{"compound": "amorphous In-Ga-Zn oxide (In:Ga:Zn = 5:1:6)", "system": "Zn atom (bonded to 4 O; 2.00 Å from the defect) at an O vacancy (charge +2; the missing O was bonded to 4 Zn; nearest metals Zn at 2.0 Å, Zn at 2.1 Å, Zn at 2.1 Å, Zn at 2.3 Å and Ga at 3.3 Å)", "method": "LAK on r2SCAN geometries", "remark": "such values missed their lab check; a learned potential made the glass", "C_Q (e²qQ/h) of ⁶⁷Zn [MHz]": 35.2}
{"compound": "aqueous conversion of [Ta(C9H6NO)(OH)4] (distorted octahedral, singlet, ligand bound by 1 phenolic O and 1 ring N) to [TaO(C9H6NO)(OH)2] (square pyramidal, singlet, ligand bound by 1 phenolic O and 1 ring N)", "system": "balanced by liquid water; ligand, in any protonation state: 8-hydroxyquinolinate", "method": "PBE0-D3(BJ)/SMD//B3LYP-D4 with no outer waters", "remark": "not checked against measurements", "standard Gibbs free energy change at 25 °C [kJ mol⁻¹]": 14.6}